Calculated properties

Hf5Ti3C8 (hafnium titanium carbide) (C2/m, #12) by MS-PBEl (remark: doubtful: it includes the strain energy of another functional's geometry) => energy of mixing from TiC and HfC in the P63/mmc structure 32.78 meV/atom